Task: estimate the r2SCAN+rVV10 result for hexagonal ThNa₃Cl₇ [#186].
Answer: volume 25 Å³ per atom

Task: estimate the DFT (r2SCAN) result for rhombohedral AuLu₂NaO₄ [#166].
Answer: formation energy -2.7 eV per atom